DFT results

Calculations on Ba3YIrO6 (space group R-3c) with r²SCAN yield a modulus of rigidity (G) of 53.7 GPa, an elastic modulus (E) of 139 GPa, a ν of 0.29, a density ρ of 7.37 g/cm^3, an inverse volume compressibility of 110 GPa and an elastic anisotropy index Aᵁ of 0.25.
With r²SCAN, we obtain for ScAlGe (space group Pnma) a number of electrons in occupied 3d states per Sc atom of 2.0, a barycentre of the filled part of the Sc 3d band referenced to the Fermi energy of -2.06 eV, a number of electrons in occupied 3p states per Al atom of 2.1, a barycentre of the filled part of the Al 3p band referenced to the Fermi energy of -4.69 eV, a number of electrons in occupied 4s states per Ge atom of 1.3 and a barycentre of the filled part of the Ge 4s band referenced to the Fermi energy of -9.63 eV.